[PET-OMat-S+D3(BJ) (machine-learned potential)] HfSi5N8 in Pm: lowest optical phonon at the zone centre (negative if imaginary) = 30.37 cm⁻¹
[PBE+D3] trigonal Te in P3121, at 4 GPa: lowest optical phonon at the zone centre (negative if imaginary) = 77.53 cm⁻¹
[PET-OMat-S+D3(BJ) (machine-learned potential)] tetragonal ScYN2 in I41/amd: lowest optical phonon at the zone centre (negative if imaginary) = 70.89 cm⁻¹
[Stillinger-Weber (force field)] orthorhombic ordered Cd0.5Zn0.5S0.5Se0.5 in Pmm2, +1.6% strain applied along the [001] axis: lowest optical phonon at the zone centre (negative if imaginary) = 125.9 cm⁻¹
[DFT-PBEsol] stannite-type GaZn2CuS4, +0.75% strain applied along the [001] axis: lowest optical phonon at the zone centre (negative if imaginary) = 88.14 cm⁻¹, mean electronic relative permittivity = 7.192, long-wavelength refractive index (mean over directions) = 2.682
[SevenNet-l3i5 (machine-learned potential)] SnSi3C4 in Amm2, +1.6% uniaxial strain along [100]: lowest optical phonon at the zone centre (negative if imaginary) = 152.3 cm⁻¹
[DFT-PBEsol] cubic SnTiBa2O6 in Fm-3m: lowest optical phonon at the zone centre (negative if imaginary) = 120.2 cm⁻¹, mean electronic relative permittivity = 5.314, long-wavelength refractive index (mean over directions) = 2.305, birefringence (extraordinary less ordinary index) = 0.000
[MACE-MPA-0+D3(BJ) (machine-learned potential)] trigonal ordered Sn0.2Si0.8C in P3m1, (11-20) biaxial strain, ε∥ = +1.5%, ε⊥ = 0: lowest optical phonon at the zone centre (negative if imaginary) = 93.76 cm⁻¹
[MACE-MPA-0 (machine-learned potential)] tetragonal Zr2LaKO6 in P4/mmm: lowest optical phonon at the zone centre (negative if imaginary) = -95.94 cm⁻¹
[optB88-vdW] monoclinic ZrSSe in C2/m, +1.5% strain applied along the [010] axis: lowest optical phonon at the zone centre (negative if imaginary) = 59.47 cm⁻¹
[DFT (LDA)] trigonal Cd3SeTe2 in P3m1, -1.2% strain applied along the [0001] axis: lowest optical phonon at the zone centre (negative if imaginary) = 28.53 cm⁻¹
[DFT-r2SCAN] manganese(II) bromide (MnBr2), ultrathin sheet: lowest optical phonon at the zone centre (negative if imaginary) = 85.60 cm⁻¹
[PET-OMAD-S (machine-learned potential)] orthorhombic Cd3Au2Ni3 in Pmmm, (001) in-plane biaxial strain of +1.6%: lowest optical phonon at the zone centre (negative if imaginary) = 62.06 cm⁻¹
[DFT (LDA)] orthorhombic ordered InCl0.5I0.5 in Amm2: lowest optical phonon at the zone centre (negative if imaginary) = -29.34 cm⁻¹
[SevenNet-0 (machine-learned potential)] tetragonal Re2AuNaO8 in I-4: lowest optical phonon at the zone centre (negative if imaginary) = -26.00 cm⁻¹
[DFT-PBEsol] orthorhombic iron diphosphide (FeP2) in Pnnm, at the lattice parameters of FeAs2: lowest optical phonon at the zone centre (negative if imaginary) = 168.1 cm⁻¹
[SevenNet-l3i5 (machine-learned potential)] cubic LuBaLiTeO6 in F-43m: lowest optical phonon at the zone centre (negative if imaginary) = -291.9 cm⁻¹
[DFT-PBEsol] hexagonal ordered K0.5Li0.5Te in P63/mmc, at p = 1.5 GPa: lowest optical phonon at the zone centre (negative if imaginary) = -38.06 cm⁻¹
[Stillinger-Weber (force field)] trigonal Zn3Cd3S5Te in P3m1: lowest optical phonon at the zone centre (negative if imaginary) = 36.55 cm⁻¹
[PET-OMat-S (machine-learned potential)] LaZn3C2 in P6/mmm: lowest optical phonon at the zone centre (negative if imaginary) = -372.9 cm⁻¹
[PET-OMAD-S (machine-learned potential)] HfZr2NbN4 in Cmmm: lowest optical phonon at the zone centre (negative if imaginary) = 64.93 cm⁻¹
[DFT-PBEsol] hexagonal nickel monoboride (NiB) in P63/mmc, (0001) in-plane biaxial strain of +2%: lowest optical phonon at the zone centre (negative if imaginary) = 197.8 cm⁻¹
[DFT-r2SCAN] alpha-Ti in P63/mmc: lowest optical phonon at the zone centre (negative if imaginary) = 146.7 cm⁻¹
[DFT-r2SCAN] trirutile lithium hexafluorotitanate, -1.5% strain applied along the [100] axis: lowest optical phonon at the zone centre (negative if imaginary) = 70.98 cm⁻¹, mean electronic relative permittivity = 2.381, long-wavelength refractive index (mean over directions) = 1.543
[DFT-PBEsol] orthorhombic ordered AlP0.5As0.25Sb0.25 in Pmm2, -2% strain applied along the [010] axis: lowest optical phonon at the zone centre (negative if imaginary) = 64.12 cm⁻¹
[PET-OMAD-S (machine-learned potential)] trigonal GaInScN3 in P-3m1: lowest optical phonon at the zone centre (negative if imaginary) = 71.80 cm⁻¹
[MEAM (force field)] L10 iron palladium, at p = 10 GPa: lowest optical phonon at the zone centre (negative if imaginary) = 147.1 cm⁻¹
[DFT-r2SCAN] C11b niobium disilicide in I4/mmm, (001) in-plane biaxial strain of +1%: lowest optical phonon at the zone centre (negative if imaginary) = 245.9 cm⁻¹
[DFT-PBEsol] TiRuIrAl in P4mm: lowest optical phonon at the zone centre (negative if imaginary) = 145.1 cm⁻¹
[DFT-PBE] fluorite-type lanthanum dihydride in Fm-3m: lowest optical phonon at the zone centre (negative if imaginary) = 785.6 cm⁻¹
[DFT (LDA)] hexagonal ZnCa3O4 in P-6m2: lowest optical phonon at the zone centre (negative if imaginary) = 117.2 cm⁻¹
[DFT-r2SCAN] orthorhombic ordered Mg0.5Zn0.5O in Pmc21, +3% strain applied along the [100] axis: lowest optical phonon at the zone centre (negative if imaginary) = 105.3 cm⁻¹, mean electronic relative permittivity = 3.409, long-wavelength refractive index (mean over directions) = 1.846